{"compound": "ThPd2H2", "space_group": "P6/mmm, #191", "method": "PBEsol", "bulk modulus [GPa]": 147}
{"compound": "W2TiVO8", "space_group": "Immm, #71", "method": "PBE", "remark": "not the ground state", "bulk modulus [GPa]": 220}
{"compound": "Zr3V2N5", "space_group": "Immm, #71", "method": "MACE-MPA-0 (machine-learned potential)", "bulk modulus [GPa]": 223}
{"compound": "ordered MgGe0.5Si0.5O3", "space_group": "R3, #146", "method": "MACE-MPA-0 (machine-learned potential)", "bulk modulus [GPa]": 176}